Simulation summary

When Mo3Re2S7Te3 in Cm, monoclinic is calculated with rVV10, the energy of formation is -0.5 eV per atom.
When AgPbAsS3 in P21/c is calculated with B1WC, the calculated widest gap near the Fermi level is 2.180 eV and the calculated gap between filled and empty levels is 2.180 eV.
When AsC2InV4 in P-6m2, hexagonal is calculated with r2SCAN, the density of states within about 0.4 eV of the Fermi level is 0.605 states/eV per atom.
We ran OFR2 on CdGeNa2O4 in I-4, tetragonal (remark: doubtful: it includes the strain energy of another functional's geometry) and found that its energy of formation is -1.6 eV per atom.
We ran optB88-vdW on Ba substituting for Sr (site 1 of 2) in LiSr3Ru2O9 in P-3 (1 in 9) (remark: doubtful: it includes the strain energy of another functional's geometry) and found that its substitution energy is 0.2 eV.
We ran r2SCAN on the (10-10) face of InMg5 in R32, rhombohedral (4.7 Å film) and found that its mean distance to the nearest neighbour is 3.076 Å, its distance between the film's outermost nuclei is 3.187 Å and its shortest distance between two atoms is 3.052 Å.
We ran PBEsol on Pb4Sn4Se2Te3S3 in C2/m and found that its energy of formation is -0.4 eV per atom.
When a vanadium atom occupying a Nb lattice site in B2Nb in P-3m1, trigonal (1 in 18) is calculated with LDA, the density of states within about 0.4 eV of the Fermi level is 0.354 states/eV per atom.